compound  symmetry  system  theory  result
NaCl-type BiLu  -  -  r2SCAN+rVV10  Raman scattering efficiency S of the strongest mode 0 ×10⁻⁹ per cm per sr; total Raman scattering efficiency 0 ×10⁻⁹ per cm per sr
defect chalcopyrite Ga2CdTe4  -  holes  HSE06+SOC  absolute Seebeck coefficient S(T = 300 K) at doping level N = 1e+18 cm⁻³ 388 μV K⁻¹; absolute Seebeck coefficient S(T = 300 K) at doping level N = 1e+19 cm⁻³ 218 μV K⁻¹; absolute Seebeck coefficient S(T = 300 K) at doping level N = 1e+20 cm⁻³ 113 μV K⁻¹; absolute Seebeck coefficient S(T = 300 K) at doping level N = 1e+21 cm⁻³ 37 μV K⁻¹
rhombohedral InS  #166  electrons  r2SCAN+SOC  absolute Seebeck coefficient S(T = 900 K) at doping level N = 1e+18 cm⁻³ -427 μV K⁻¹; absolute Seebeck coefficient S(T = 900 K) at doping level N = 1e+19 cm⁻³ -237 μV K⁻¹; absolute Seebeck coefficient S(T = 900 K) at doping level N = 1e+20 cm⁻³ -99 μV K⁻¹
Ti4ON3  Pm-3m  N 1s core level, reference: TiN, in space group 225  DFT (r2SCAN)  EB referred to the Fermi level 397.28 eV; shift in binding energy 0.11 eV; initial-state component of the XPS chemical shift 0.13 eV; final-state contribution to the core-level shift -0.01 eV
monoclinic CdCa2TeO6  #14  -  DFT (r2SCAN)  rms displacement u_rms of Ca along [100] at T = 298 K 0.087 Å; rms vibrational amplitude of Ca in the b direction at 298 K 0.080 Å; root-mean-square displacement of calcium along the c axis at 298 K 0.095 Å; rms displacement u_rms of Cd along [100] at T = 298 K 0.081 Å; rms vibrational amplitude of Cd in the b direction at 298 K 0.074 Å; root-mean-square displacement of cadmium along the c axis at 298 K 0.077 Å
trigonal Be2CaP2  #164  holes  HSE06+SOC  absolute Seebeck coefficient S(T = 600 K) at doping level N = 1e+18 cm⁻³ 532 μV K⁻¹; absolute Seebeck coefficient S(T = 600 K) at doping level N = 1e+19 cm⁻³ 336 μV K⁻¹; absolute Seebeck coefficient S(T = 600 K) at doping level N = 1e+20 cm⁻³ 157 μV K⁻¹; absolute Seebeck coefficient S(T = 600 K) at doping level N = 1e+21 cm⁻³ 53 μV K⁻¹
tetragonal ZnCdTe2  #115  Cd 3d core level, reference: cadmium, in space group 194  DFT (r2SCAN)  EB referred to the valence-band maximum (VBM) 404.70 eV; shift in binding energy -0.50 eV; initial-state component of the XPS chemical shift -1.27 eV; final-state contribution to the core-level shift 0.77 eV
monoclinic KCaN3H6  #14  -  DFT (r2SCAN)  avg. on-site spring constant k of K 33 N/m; avg. on-site spring constant k of Ca 130 N/m; avg. on-site spring constant k of N 507 N/m; avg. on-site spring constant k of H 248 N/m